First-principles data

We ran r2SCAN on an In-on-Nb substitution (InNb) in rhombohedral NbLiO3 [R3c, rhombohedral] and found that its distance from the In atom to its nearest neighbour, O (charge 0) is 2.06 Å and its displacement of the In atom from the lattice site (charge 0) is 0.09 Å.